PBE predicts that Ge2Sb2Se2S3 in Cm, monoclinic (remark: doubtful: the gap is so narrow that the bands may be inverted) has a hole effective mass (harmonic mean over directions) of 0.120 mₑ.
PBEsol predicts that Cl substituting for Se in In2Fe2CSe in P4mm (1 in 4) has a ΔE_sub of 0.96 eV.